| formula | case | functional | remark | harmonic vibrational frequency [1/cm] |
|---|---|---|---|---|
| amorphous SiO$_2$ with 4.1 OH/nm² | band of the bend of OH bonded to Si (mixed with the Si-O stretch of OH bonded to Si; motion of the slab's own bonds; the 2nd highest in wavenumber of 4 such; one mode per cell) at the reacting site before the step O-H* + SiMe2(NMe2)2 → O-SiMe(NMe2)2* + CH4, cell area 1.5 nm² | rev-vdW-DF2 | such values missed their lab check in r2SCAN+rVV10; one small patch, and a learned potential made the glass | 1039 |
| otherwise H-saturated Si(110) surface | band of the Si-P stretch of PH2 bonded to Si (mixed with the motion of the slab's own bonds; one mode per cell) at the reacting site after the step PH3(g) → PH2* + H* (at two bonded surface atoms (bare Si and bare Si)), cell area 1.3 nm² | DFT-PBEsol | the product may have lower forms | 451 |